* Mg/Ta co-doped tetragonal Hf0.5Zr0.5O2 (P42/nmc) with 3.12% Mg and 6.25% Ta on the cation sites, stress-free, one quasi-random Zr15Hf14Ta2MgO64 cell: r²SCAN+rVV10 (remark: the tetragonal cell is distorted, and is tetragonal only on average) effective coordination number of tantalum 5.6, average bond length of Ta 1.991 Å, effective coordination number of hafnium 6.6, average bond length of Hf 2.131 Å, effective coordination number of zirconium 6.6, average bond length of Zr 2.147 Å
* antipolar orthorhombic (Pbca) HfO2 co-doped with 3.12 cat.% Ba and 6.25 cat.% Ta, stress-free, one quasi-random Hf29Ta2BaO64 cell: r²SCAN+rVV10 effective coordination number of tantalum 6.7, average bond length of Ta 2.049 Å, effective coordination number of hafnium 6.8, average bond length of Hf 2.135 Å, effective coordination number of barium 7.0, average bond length of Ba 2.489 Å
* Pbcn-phase Hf0.5Zr0.5O2 with Sr and Ta substituting 6.25% and 12.5% of the cations, respectively, stress-free, one quasi-random Hf13Zr13Ta4Sr2O64 cell: r²SCAN+rVV10 effective coordination number of tantalum 5.6, average bond length of Ta 1.984 Å, effective coordination number of hafnium 5.9, average bond length of Hf 2.092 Å, effective coordination number of zirconium 5.7, average bond length of Zr 2.091 Å